Simulation summary

| compound | system | functional | Voronoi spin population of the atom [electrons] |
|---|---|---|---|
| monoclinic HfO2 | fluorine–titanium defect pair (F_i–Ti_Hf), charge -2, spin 1/2, about C1 symmetry, nucleus: Hf with 7 O at 2.06 to 2.24 Å, 3.37 Å from the atom with the most spin | PBEsol on HSE06 geometries | 0.009 |